With HSE06, we obtain for MnNi5 (space group P-62m) a calculated bandgap of 0.00 eV.

Calculations on the neutral tin vacancy in Zr4GaSnN2 (space group P-6m2) (32-atom cell) with r2SCAN yield a mean outward displacement of first-shell atoms from the defect site of -0.013 Å and a max. displacement of host atoms of 0.075 Å.

Calculations on tin incorporated on the indium sublattice in CaAu2In (space group P6_3/mmc) (1 in 8) with r2SCAN+SOC (remark: doubtful) yield a substitution energy of 0.23 eV.

With HSE06, we obtain for C substituting for As (site 6 of 6) in GaAl3B2As6 (space group P3m1) (1 in 18) (remark: doubtful: it includes the strain energy of another functional's geometry) a substitution energy of 1.68 eV.

With PBEsol, we obtain for phosphorus incorporated on the tellurium sublattice in PbTe2 (space group I4/mcm) (1 in 16) an electronic density of states near the Fermi level (within about 0.4 eV) of 0.242 states/eV per atom.

Calculations on phosphorus incorporated on the oxygen sublattice (site 4 of 4) in TiVO4 (space group P2_1/m) (1 in 16) with PBEsol yield a calculated maximum bandgap in the neighbourhood of the Fermi energy of 0.658 eV and a calculated energy separation between the highest filled and lowest empty states of 0.082 eV.

Calculations on the (100) surface of Fr4OCl2 (space group I4/mmm) (11.6 Å film) with HISS yield a calculated bandgap of 2.02 eV.

Calculations on Cs3Y3Zn3BiSe8 (space group Cm) (middle pair) with LDA (remark: doubtful: it includes the strain energy of another functional's geometry) yield an energy of the pair relative to the two isolated defects of -0.269 eV.

With r2SCAN, we obtain for the (100) surface plane of Au3Ag2In2 (space group C2/m) (5.9 Å film) an electronic density of states near the Fermi level (within about 0.2 eV) of 0.434 states/eV per atom.

Calculations on a (110) slab of PdAl (about 10 Å thick, with Zn for the outermost Al) with PBEsol yield a nearest-neighbor distance averaged over all atoms of 2.514 Å, a z_max − z_min of the atomic positions of 9.555 Å and a distance from a substituent to the closest unsubstituted atom of the slab of 2.514 Å.

Calculations on a neutral C vacancy (next to 3 Si and 1 Sn) in SnSi6C2Ge5 (space group P1) (28-atom cell, from the pure elements) with MS1 (remark: doubtful: it includes the strain energy of another functional's geometry) yield an energy of formation of -0.49 eV.

With PBE0, we obtain for Se substituting for S (3-fold site) in AgAuS2 (space group P21/c) (12.5% Se) (remark: doubtful: the k-points may have missed a band edge, or a crossing of bands) a calculated maximum bandgap in the neighbourhood of the Fermi energy of 1.757 eV and a calculated energy separation between the highest filled and lowest empty states of 1.757 eV.

With HSE06, we obtain for a neutral Fe vacancy in Fe2PtNi (space group I4/mmm) (32-atom cell) (remark: doubtful) a total spin magnetic moment of the cell of 57.23 μB.

Calculations on the (100) surface plane of Ag2HgSiSe4 (space group I-42m) (11.7 Å film) with HSE06 yield a CBM depth below vacuum of 4.79 eV.

With LDA, we obtain for a (010) slab of Cs2Se (cesium selenide) (about 10 Å thick, with Tl for the outermost Cs) a VBM depth below vacuum of 4.56 eV.

Calculations on the neutral sulfur vacancy (site 3 of 4) in Hf2SnS4Se2 (space group P3m1) (36-atom cell, from the pure elements) with optB88-vdW (remark: doubtful: it includes the strain energy of another functional's geometry) yield an energy of formation of 1.41 eV.

Calculations on the (010) surface of MnFe3Co2 (space group Cmmm) (11.9 Å film) with vdW-DF-cx (remark: doubtful: it includes the strain energy of another functional's geometry) yield a γ_surf of 3.16 J/m^2.

With r2SCAN+SOC, we obtain for the (100) surface of RhCuSe4 (space group P2/m) (4.8 Å film) an electronic density of states near the Fermi level (within about 0.2 eV) of 0.761 states/eV per atom.

Calculations on Zr3TaC2N2 (space group R-3m) with PET-OMAD-S (machine-learned potential) yield an atomic volume of 11.8 Å³/atom.

Calculations on Pd substituting for Nb in LiNbO2 (space group P63/mmc) (1 in 8) with vdW-DF-cx yield a total spin magnetic moment of the cell of 0.988 μB and a largest on-site spin moment of 0.172 μB.

With r2SCAN, we obtain for the (100) surface of Cr3Rh7 (space group C2/m) (13.2 Å film) (remark: not the ground state; doubtful) an electronic density of states near the Fermi level (within about 0.2 eV) of 1.031 states/eV per atom and a near-EF spin polarization of 39.66 %.

Calculations on vanadium incorporated on the chromium sublattice in Mg2InCr3S8 (space group R-3m) (1 in 6) with r2SCAN+rVV10 (remark: not the ground state) yield a total spin magnetic moment of the cell of 17 μB and a largest on-site spin moment of 2.916 μB.

Calculations on a neutral hafnium-on-zirconium antisite defect in HfZr3Se8 (space group R-3m) (24-atom cell, from the pure elements) with r2SCAN+D3(BJ) yield an energy of formation of 0.07 eV.

Calculations on niobium incorporated on the scandium sublattice in ScZrRh2 (space group P4/mmm) (1 in 8) with PBEsol yield a substitution energy of 1.66 eV.

Calculations on the (010) surface plane of Mg2ZrIr3 (space group Cmmm) (13.4 Å film) with HSE06 yield an electronic density of states near the Fermi level (within about 0.2 eV) of 0.352 states/eV per atom.

Calculations on Zn substituting for Ni in SrCuNiP2 (space group I-4m2) (1 in 5) with PBEsol yield a substitution energy of 0.99 eV.

With PBEsol, we obtain for In substituting for Bi in La4Bi2AsN2 (space group C2/m) (1 in 6) a substitution energy of 0.61 eV.

With r2SCAN, we obtain for the neutral copper vacancy in CoCu2Al4 (space group R-3m) (28-atom cell) a mean outward displacement of first-shell atoms from the defect site of -0.016 Å and a max. displacement of host atoms of 0.066 Å.

With HSE06, we obtain for VPt4Pd2 (space group C2/m) an electronic density of states near the Fermi level (within about 0.4 eV) of 0.682 states/eV per atom.

Calculations on a two-dimensional crystal of PtSe2Br2 (space group C2/m) (3 layers) with r2SCAN+rVV10 yield a cleaving energy of 0.33 J/m^2.

Calculations on Ti5Ga (space group P2/m) with WC yield an electronic density of states near the Fermi level (within about 0.4 eV) of 1.309 states/eV per atom.

With r2SCAN, we obtain for the (11-20) surface plane of α-molybdenum diboride (7.5 Å film) a γ_surf of 2.29 J/m^2.